{"formula": "Cu3 Na1 Re6 S8 Te3", "sg": "R-3c, #167", "xc": "DFT-r2SCAN", "formation enthalpy [eV/atom]": -0.44}
{"formula": "Al2 C2 Mg3 S2", "sg": "P-3m1, #164", "xc": "r2SCAN+rVV10", "formation enthalpy [eV/atom]": -0.81}
{"formula": "Ag1 As3 Si2", "sg": "Imm2, #44", "xc": "DFT-r2SCAN", "formation enthalpy [eV/atom]": -0.02}
{"formula": "Dy1 Pb1 Zr1", "sg": "P4/nmm, #129", "xc": "DFT-r2SCAN", "formation enthalpy [eV/atom]": -0.56}
{"formula": "As1 Ba2 K1 O12 Rb2 W2", "sg": "P-1, #2", "xc": "r2SCAN0", "formation enthalpy [eV/atom]": -2.43}
{"formula": "Cs1 F3 Kr1", "sg": "Cmmm, #65", "xc": "DFT-r2SCAN", "formation enthalpy [eV/atom]": -1.16}
{"formula": "ordered Sc0.5Al2.5N2", "sg": "P3m1, #156", "xc": "DFT-r2SCAN", "formation enthalpy [eV/atom]": -1.24}
{"formula": "Hf1 O6 Ti2", "sg": "P21/c, #14", "xc": "DFT-HSE06", "formation enthalpy [eV/atom]": -3.32}